Computed values

[GGA-PBEsol] N diffusion along the Σ7 (321)[-111] symmetric tilt grain boundary in bcc Ta (remark: the same calculation in r2SCAN missed its lab check): segregation energy from its most stable site in bulk Ta (negative if bound) = -0.41 eV
[HSE06 on r2SCAN geometries] ZnSe (F-43m) with As on 6.25% of the Se sites (1.4×10²¹ cm⁻³), periodic array of neutral dopants, at the undoped r2SCAN lattice, no spin-orbit coupling (remark: not checked against measurements; the mass is rough, as the band is strongly mixed): band velocity relative to the undoped band's (corrected for the array's band folding, at the Fermi surface) = 1.04
[PBEsol (partly with r2SCAN force constants) + T-matrix and Boltzmann transport] rutile SnO2 in P42/mnm, Cu on Sn's site, charge -1, 2 unpaired electrons, no free-carrier scattering, 1e20 defects/cm³, averaged over directions (remark: the same calculation in r2SCAN missed its lab check on dopants that give free carriers; the defect's scattering is probably a little low; leaves out scattering by the defect's spin or reorientation): reduction of the lattice thermal conductivity at 300 K = 15 %, added thermal resistivity at 300 K = 4.7 m K/kW
[HSE06 ΔSCF on r2SCAN+rVV10 geometries] clean (11-20) surface of the 4H polytype of SiC, O atom (in CH3O; bonded to C, and to Si of the surface) of reacted MeOH (split into CH3O (on Si) and H (on C)), adsorbate coverage of 0.93 per nm² (remark: other products may be lower): core-level O 1s binding energy (from the vacuum level of the adsorbate-free surface, calibrated to one measured line) = 536.57 eV
[harmonic transition-state theory on optB88-vdW//rev-vdW-DF2] reaction Ir(hfac)(CO)2* → Ir(CF3C(O)CC(CF3)O)(CO)2* + H* on Ir(111) precovered with 15.5 Zn per nm², 1.61 nm² cell, hfac: hexafluoroacetylacetonate (remark: the same calculation in rev-vdW-DF2 missed its lab check on clean surfaces' barriers; may be too fast, as any rise to the separated fragments isn't counted): log10 of the forward rate constant in s⁻¹ (200 °C) = -8.8, log10 of the forward rate constant in s⁻¹ (300 °C) = -4.8, log10 of the forward rate constant in s⁻¹ (400 °C) = -1.9, log10 of the reaction probability per collision from the gas (300 °C) = -11.7
[HSE06 on r2SCAN geometries] amorphous In-Ga-Zn oxide (In:Ga:Zn = 5:1:3), Zn atom (bonded to 4 O at 1.94 to 2.06 Å), defect-free, quenched sample 6 (remark: such values missed their lab check; a learned potential made the glass): quadrupole coupling C_Q of ⁶⁷Zn = 20.1 MHz
[LAK on r2SCAN geometries] R3m InGaZnO4 with 11.1% of the Zn atoms replaced by Ta (1.4×10²¹ cm⁻³), crystal with separate Ga and Zn layers, neutral dopants in a periodic supercell, undoped r2SCAN lattice parameters, C_s site symmetry, without SOC (remark: the same calculation in HSE06 missed its lab check; another form is close in energy, and other methods may prefer it): optical effective mass along c (undoped host with as many electrons in rigid bands) = 0.957 m_e, optical effective mass perpendicular to c (undoped host with as many electrons in rigid bands) = 0.535 m_e
[rev-vdW-DF2] step Ni(CH3)Cl* + H* → NiCl* + CH4* on NiAl(100) with Al termination: Ni-C distance in the transition state (breaking bond) = 2.06 Å, C-H distance in the transition state (forming bond) = 1.57 Å, magnitude of the transition state's imaginary frequency (rigid slab) = 980 cm-1, net Bader charge on the adsorbate in the transition state = -2.09 e, zero-point correction to the forward barrier = 0.01 eV
[r²SCAN] amorphous indium gallium zinc oxide with an atomic ratio of In:Ga:Zn = 3:1:1, O atom (bonded to 3 In and 1 Zn at 1.95 to 2.32 Å), pristine structure from quench run 5 (remark: such values missed their lab check; a learned potential made the glass): quadrupole coupling C_Q of ¹⁷O = 2.79 MHz, field-gradient asymmetry η = 0.61
[r²SCAN] baddeleyite-type HfO2, Os atom occupying a Hf lattice site, charge -2, atom: Hf with 7 O at 1.96 to 2.27 Å, 3.9 Å from the defect: Bader charge of Hf (ground state) = 2.60 e, change in the Bader charge of Hf (from the perfect crystal) = -0.05 e
[DD-r2SCAN] monoclinic ZrO2, Tc atom occupying a Zr lattice site, M_tot = 2 μ_B at q = +1, M_tot = 3 μ_B at q = 0 (remark: such values missed their lab check): emission width at 0 K (electron capture at charge +1) = 0.61 eV
[r2SCAN-D4//ωB97X-D3(BJ)] the reactant complex of the gas-phase ligand exchange PtH2(MeCp)(CH3) + BH3 → PtH3(MeCp) + BH2CH3, singlet (remark: not checked against measurements): enthalpy at 298 K relative to the separated reactants = -53.8 kJ/mol
[rev-vdW-DF2] bare Ti(0001), ordered monolayer of the phosphonic acid C12H27O3P (R-PO(OH)2 → RPO3H* + ½ H2, R = dodecyl), 3.37 molecules per nm², 1 per cell (remark: not checked against measurements; r2SCAN+rVV10's magnetism here may be an artefact; without spin, though the layer may be magnetic): reaction energy per molecule (from the uncoated surface and the gas, negative if favourable) = -4.80 eV, reaction energy per area (from the uncoated surface and the gas, negative if favourable) = -16.2 eV/nm²
[optB88-vdW//rev-vdW-DF2] reaction RhCp(CO)2(g) + 29/6 O3(g) → Rh(s) + 7 CO2(g) + 5/2 H2O(g) (remark: this method missed its lab check, putting depositions too far uphill): electronic reaction energy = -38.04 eV, reaction free energy with each gas at 1 bar (200 °C) = -39.95 eV, reaction free energy with each gas at 1 bar (300 °C) = -40.40 eV, reaction free energy with each gas at 1 bar (400 °C) = -40.84 eV
[optB88-vdW//rev-vdW-DF2] reaction ZrCpCl3* + H* → ZrCpCl2* + HCl* on Al-terminated D023-ZrAl3(110) (remark: the same calculation in rev-vdW-DF2 missed its lab check; the path's real top is probably higher; only an estimate, as no saddle converged): activation barrier from the separately adsorbed reactants = 1.49 eV
[BEEF-vdW on rev-vdW-DF2 geometries] clean Ni(111) single-crystal surface, ordered monolayer of the thiol C11H22S (R-SH → RS* + ½ H2, R = undec-10-enyl), packing density 3.85 molecules/nm², 1 per supercell (remark: not checked against measurements): reaction energy per molecule (from the uncoated surface and the gas, negative if favourable) = -1.65 eV, work function of the uncoated surface = 5.28 eV